Computed values

1,2,4-triazole adsorbed on bare β-Mo2N(001), molecular adsorption, coverage 0.69 nm⁻² by r2SCAN+rVV10 (remark: the surface is metastable, as it has a lower form) => shortest N-Mo bond length between adsorbate and surface 2.22 Å, shortest C-Mo bond length between adsorbate and surface 2.23 Å, largest C-N bond length change, adsorbed minus free molecule 0.188 Å, largest N-N bond length change, adsorbed minus free molecule 0.128 Å, largest C-H bond length change, adsorbed minus free molecule 0.018 Å
ZrCp(NMe2)3 adsorbed on bare Mo(110), molecular adsorption, coverage 0.89 nm⁻² by r2SCAN+rVV10 => shortest N-Mo bond length between adsorbate and surface 2.26 Å, largest Zr-N bond length change, adsorbed minus free molecule 0.179 Å, largest Zr-C bond length change, adsorbed minus free molecule 0.100 Å, largest C-H bond length change, adsorbed minus free molecule 0.029 Å